When the Hg_{In} defect in scandium indium nitride Sc3InN4 [I4/mmm, tetragonal] (1 in 4) is calculated with MACE-MPA-0 (machine-learned potential), the ΔE_sub is 2.60 eV. When the Cl_{O} defect (next to 1 Ga) in scandium indium gallium oxide Sc2InGaO6 [Cm, monoclinic] (1 in 18) is calculated with r2SCAN+D3(BJ) (remark: doubtful: this method may have relaxed the cell to another structure than the given one), the ΔE_sub is 3.74 eV.